First-principles data

Sr2FeAgO6 (R-3) was studied in r2SCAN+SOC, where its electronic DOS in a window of about ±0.2 eV centered on the Fermi energy equals 0.298 states/eV per atom, its highest spin magnetic moment among all atomic sites equals 2.736 Bohr magnetons and its maximum on-site orbital magnetic moment (absolute value) equals 0.022 Bohr magnetons.

Within r2SCAN+SOC, NdRhIn2 (Cmcm) is found to have an electronic DOS in a window of about ±0.2 eV centered on the Fermi energy of 0.658 states/eV per atom, a highest spin magnetic moment among all atomic sites of 2.885 Bohr magnetons and a maximum on-site orbital magnetic moment (absolute value) of 0.643 Bohr magnetons.

Pt5Zn (C2/m) was studied in HSE06, where its electronic DOS in a window of about ±0.2 eV centered on the Fermi energy equals 0.642 states/eV per atom.

Within WC+SOC, Sc4HfRu (P4/mmm) is found to have an electronic DOS in a window of about ±0.2 eV centered on the Fermi energy of 1.085 states/eV per atom.

V5Ga (Cmmm) was studied in LDA, where its electronic DOS in a window of about ±0.2 eV centered on the Fermi energy equals 1.036 states/eV per atom.

Mo4W5 (P-3m1) ([1-100]–[0001] shear strain: +4.5%) was studied in r2SCAN, where its electronic DOS in a window of about ±0.2 eV centered on the Fermi energy equals 0.476 states/eV per atom and its shear stress component equals 7.210 GPa.

V2PdCu (P4/mmm) (using the V2NiCu cell parameters) was studied in vdW-DF-cx, where its electronic DOS in a window of about ±0.2 eV centered on the Fermi energy equals 0.937 states/eV per atom and its mean Fermi velocity ⟨v_F⟩ equals 3.675 10⁵ m/s.

RhNiSi4 (R-3m) was studied in PBEsol, where its electronic DOS in a window of about ±0.2 eV centered on the Fermi energy equals 0.190 states/eV per atom, its isotropic shear modulus μ (Hill approximation) equals 47.05 GPa, its Young's modulus (Voigt–Reuss–Hill average) equals 129.2 GPa, its elastic stiffness coefficient c11 equals 236.5 GPa, its elastic stiffness coefficient c12 equals 136.7 GPa and its elastic stiffness coefficient c13 equals 128.6 GPa.

Within vdW-DF-cx, V3S2 (I4/mmm) (6 GPa) is found to have an electronic DOS in a window of about ±0.2 eV centered on the Fermi energy of 0.648 states/eV per atom.

Within PBEsol, HfTaInAl (P4mm) is found to have an electronic DOS in a window of about ±0.2 eV centered on the Fermi energy of 0.494 states/eV per atom, an isotropic shear modulus μ (Hill approximation) of 65.12 GPa, a Young's modulus (Voigt–Reuss–Hill average) of 167.8 GPa, an elastic stiffness coefficient c11 of 253.5 GPa, an elastic stiffness coefficient c12 of 64.75 GPa and an elastic stiffness coefficient c13 of 87.36 GPa.

Within HSEsol, ZnTi5 (P-6m2) is found to have an electronic DOS in a window of about ±0.2 eV centered on the Fermi energy of 0.489 states/eV per atom.

Within r2SCAN+rVV10, Pt2CuAl (P4/mmm) is found to have an electronic DOS in a window of about ±0.2 eV centered on the Fermi energy of 0.180 states/eV per atom and a mean Fermi velocity ⟨v_F⟩ of 6.465 10⁵ m/s.

Within v2-sregTM, Ag5Al (P4/mmm) (-0.75% [100] uniaxial strain) is found to have an electronic DOS in a window of about ±0.2 eV centered on the Fermi energy of 0.286 states/eV per atom.

Within r2SCAN, VMnIrNi (Pmmm) (+1% [100] uniaxial strain) (remark: doubtful) is found to have an electronic DOS in a window of about ±0.2 eV centered on the Fermi energy of 0.773 states/eV per atom, a mean Fermi velocity ⟨v_F⟩ of 3.228 10⁵ m/s, a spin polarization near E_F of -41.03 %, a highest spin magnetic moment among all atomic sites of 3.427 Bohr magnetons, a strain-induced change in total energy of 0.631 meV atom⁻¹ and a uniaxial stress σ (positive in tension) of 1.547 GPa.

Within LDA, Al5N3As2 (R3m) (using the Ga5N3As2 cell parameters) is found to have an electronic DOS in a window of about ±0.2 eV centered on the Fermi energy of 0.148 states/eV per atom.

Ti3MoC3N (R3m) was studied in r2SCAN+SOC, where its electronic DOS in a window of about ±0.2 eV centered on the Fermi energy equals 0.368 states/eV per atom.